DFT results

Calculations on gaseous TiCp(OMe)3 (name: (cyclopentadienyl)trimethoxotitanium) with ωB97M-V without VV10//ωB97X-D3(BJ) yield a permanent dipole moment of 2.16 D.
With rev-vdW-DF2, we obtain for gaseous Hf(C5H4SiMe3)(C7H7) (C5H4SiMe3 has SMILES C[Si](C)(C)c1cc[cH-]c1, C7H7 has SMILES C1=CC=C[CH-]C=C1) (from the crystal with space group P21/c, 4 formula units per primitive cell, hypothetical packing copied from the Zr analogue) a permanent dipole moment of 2.11 D, a lowest normal-mode frequency (harmonic) of 20 cm^-1 and an average Hf–C bond length of 2.372 angstrom.
With ωB97M-V without VV10//ωB97X-D3(BJ), we obtain for gaseous SnH3(OMe) (name: trihydrido(methoxo)tin) a permanent dipole moment of 1.46 D.
Calculations on an isolated system of one neutral fluorine atom and one neutral selenium atom (lowest state found, a positive value means Se is the positive end of the dipole) with scalar-relativistic r2SCAN yield an electric dipole moment at an internuclear distance of 1 Å of -2.93 D, an electric dipole moment at an internuclear distance of 1.1 Å of -2.40 D, an electric dipole moment at an internuclear distance of 1.2 Å of -1.80 D, an electric dipole moment at an internuclear distance of 1.3 Å of -1.17 D, an electric dipole moment at an internuclear distance of 1.4 Å of -0.56 D and an electric dipole moment at an internuclear distance of 1.5 Å of 0.03 D.
With scalar-relativistic r2SCAN, we obtain for an isolated system of one neutral helium atom and one neutral scandium atom (lowest state found, a positive value means Sc is the positive end of the dipole) an electric dipole moment at an internuclear distance of 0.6 Å of 1.39 D, an electric dipole moment at an internuclear distance of 0.7 Å of 2.02 D, an electric dipole moment at an internuclear distance of 0.8 Å of 2.67 D, an electric dipole moment at an internuclear distance of 0.9 Å of 2.25 D, an electric dipole moment at an internuclear distance of 1 Å of 1.61 D and an electric dipole moment at an internuclear distance of 1.1 Å of 0.93 D.
With scalar-relativistic r2SCAN, we obtain for an isolated system of one neutral neon atom and one neutral osmium atom (lowest state found, a positive value means Os is the positive end of the dipole) an electric dipole moment at an internuclear distance of 0.25 Å of 0.79 D, an electric dipole moment at an internuclear distance of 0.3 Å of 0.36 D, an electric dipole moment at an internuclear distance of 0.35 Å of -0.35 D, an electric dipole moment at an internuclear distance of 0.4 Å of -0.99 D, an electric dipole moment at an internuclear distance of 0.45 Å of -2.18 D and an electric dipole moment at an internuclear distance of 0.5 Å of -4.14 D.
Calculations on gaseous Ru(CH3NC(CH3)NCH2)(Me-amd)(CO)2 (Me-amd: N,N'-dimethylacetamidinate) with ωB97X-D3(BJ) yield a total dipole moment of 3.60 D.
Calculations on gaseous Mo(SiMe3)F5 (name: pentafluoro(trimethylsilyl)molybdenum) with ωB97M-V without VV10//ωB97X-D3(BJ) yield a permanent dipole moment of 4.51 D.
Calculations on gaseous SrH2 with PBE0-D3(BJ) yield a dipole moment μ of 6.04 D, an orbital energy of the HOMO of -5.42 eV, a calculated frontier orbital energy gap of 3.77 eV, a zero point energy of 16.5 kJ mol⁻¹, an entropy at 298 K and standard pressure of 233 J/(mol K) and a calculated harmonic wavenumber of the strongest IR absorption band of 1176 cm^-1.
With ωB97X-V, we obtain for gaseous MoO(OSi(NH2)3)(NH2)Br2 a total dipole moment of 7.49 D.
With PBE0-D3(BJ), we obtain for gaseous SiF3(NHiPr) a dipole moment μ of 3.13 D, an orbital energy of the HOMO of -7.74 eV, a calculated frontier orbital energy gap of 7.37 eV, a zero point energy of 316.9 kJ mol⁻¹, an entropy at 298 K and standard pressure of 414 J/(mol K) and a calculated harmonic wavenumber of the strongest IR absorption band of 954 cm^-1.
Calculations on gaseous HfCl3(acac) (acac: acetylacetonato) with PBE0-D3(BJ) yield a dipole moment μ of 7.97 D, an orbital energy of the HOMO of -8.03 eV, a calculated frontier orbital energy gap of 5.37 eV, a zero point energy of 305.8 kJ mol⁻¹, an entropy at 298 K and standard pressure of 516 J/(mol K) and a calculated harmonic wavenumber of the strongest IR absorption band of 1647 cm^-1.
With scalar-relativistic r2SCAN, we obtain for an isolated system of one neutral lithium atom and one neutral niobium atom (lowest state found, a positive value means Nb is the positive end of the dipole) an electric dipole moment at an internuclear distance of 0.35 Å of 0.44 D, an electric dipole moment at an internuclear distance of 0.4 Å of 0.51 D, an electric dipole moment at an internuclear distance of 0.45 Å of 0.63 D, an electric dipole moment at an internuclear distance of 0.5 Å of 0.76 D, an electric dipole moment at an internuclear distance of 0.6 Å of 2.09 D and an electric dipole moment at an internuclear distance of 0.7 Å of 2.53 D.
Calculations on gaseous Mg(NEtMe)2 with PBE0-D3(BJ) yield a dipole moment μ of 0.04 D, an orbital energy of the HOMO of -5.18 eV, a calculated frontier orbital energy gap of 4.69 eV, a zero point energy of 571.7 kJ mol⁻¹, an entropy at 298 K and standard pressure of 471 J/(mol K) and a calculated harmonic wavenumber of the strongest IR absorption band of 2931 cm^-1.
With PBE0-D3(BJ), we obtain for gaseous ZrCp2Cl2 a dipole moment μ of 4.56 D, an orbital energy of the HOMO of -6.99 eV, a calculated frontier orbital energy gap of 5.20 eV, a zero point energy of 452.9 kJ mol⁻¹, an entropy at 298 K and standard pressure of 470 J/(mol K) and a calculated harmonic wavenumber of the strongest IR absorption band of 831 cm^-1.
Calculations on gaseous ZnCpEt (name: (cyclopentadienyl)(ethyl)zinc) with ωB97M-V without VV10//ωB97X-D3(BJ) yield a permanent dipole moment of 0.23 D.
With PBE0-D3(BJ), we obtain for gaseous Si(SiMe3)4 a dipole moment μ of 0.00 D, an orbital energy of the HOMO of -6.72 eV, a calculated frontier orbital energy gap of 6.39 eV, a zero point energy of 1177.7 kJ mol⁻¹, an entropy at 298 K and standard pressure of 803 J/(mol K) and a calculated harmonic wavenumber of the strongest IR absorption band of 858 cm^-1.
Calculations on gaseous Mo(CO)(CNMe) (name: carbonyl(methyl isocyanide)molybdenum) with ωB97M-V without VV10//ωB97X-D3(BJ) (remark: a ground state's spin is unsure) yield a permanent dipole moment of 3.21 D.
Calculations on an isolated system of one neutral hydrogen atom and one neutral tellurium atom (lowest state found, a positive value means Te is the positive end of the dipole) with scalar-relativistic r2SCAN yield an electric dipole moment at an internuclear distance of 0.05 Å of -0.17 D, an electric dipole moment at an internuclear distance of 0.07 Å of -0.11 D, an electric dipole moment at an internuclear distance of 0.1 Å of -0.11 D, an electric dipole moment at an internuclear distance of 0.125 Å of -0.12 D, an electric dipole moment at an internuclear distance of 0.15 Å of -0.13 D and an electric dipole moment at an internuclear distance of 0.2 Å of -0.12 D.
Calculations on gaseous MgCp(tBu) with PBE0-D3(BJ) yield a dipole moment μ of 1.06 D, an orbital energy of the HOMO of -5.84 eV, a calculated frontier orbital energy gap of 5.35 eV, a zero point energy of 533.7 kJ mol⁻¹, an entropy at 298 K and standard pressure of 444 J/(mol K) and a calculated harmonic wavenumber of the strongest IR absorption band of 2952 cm^-1.
Calculations on gaseous SiCl3(OCH2CF3) (name: trichloro(2,2,2-trifluoroethoxy)silane) with ωB97M-V without VV10//ωB97X-D3(BJ) yield a permanent dipole moment of 1.67 D.
Calculations on gaseous GeMe2(NH2)2 (name: diaminodimethylgermane) with ωB97M-V without VV10//ωB97X-D3(BJ) yield a permanent dipole moment of 1.10 D.
With scalar-relativistic r2SCAN, we obtain for an isolated system of one neutral silver atom and one neutral cesium atom (lowest state found, a positive value means Cs is the positive end of the dipole) an electric dipole moment at an internuclear distance of 0.35 Å of 0.35 D, an electric dipole moment at an internuclear distance of 0.4 Å of 0.93 D, an electric dipole moment at an internuclear distance of 0.45 Å of 2.77 D, an electric dipole moment at an internuclear distance of 0.5 Å of 3.94 D, an electric dipole moment at an internuclear distance of 0.6 Å of -1.79 D and an electric dipole moment at an internuclear distance of 0.7 Å of 1.71 D.
With ωB97M-V without VV10//ωB97X-D3(BJ), we obtain for gaseous HfF(NMe2)2 (name: bis(dimethylamido)fluorohafnium) a permanent dipole moment of 2.33 D.